interstitial F at the (111) twin boundary in MnP-type NiSi, 0.88 solute atoms per nm² | r2SCAN meta-GGA (remark: not checked against measurements) | segregation energy from the same sort of site in bulk NiSi (negative if bound) (most stable site) -1.65 eV